{"compound": "FeCuI4", "space_group": "I-4", "method": "r2SCAN+rVV10", "volume [Å³/atom]": 34.7}
{"compound": "VCrO3", "space_group": "R-3", "system": "double counting: following, kelvin: 600", "method": "PBEsol+DMFT at 600 K", "magnetic ions' share of the states at the poorer edge of that gap [%]": 73}
{"compound": "tantalum monoarsenide (TaAs)", "space_group": "I4_1md", "method": "PBE", "bulk modulus [GPa]": 176}
{"compound": "V2Li3O5", "space_group": "P-1", "method": "r2SCAN+U", "volume [Å³/atom]": 8.6}